Calculated properties

r²SCAN with HSE06's shift predicts that amorphous Hf61Ba39 oxynitride with 44% N (remark: a learned potential made the glass) has a calculated E<sub>Tauc</sub> of 3.09 eV and a refractive index at 633 nm of 2.219.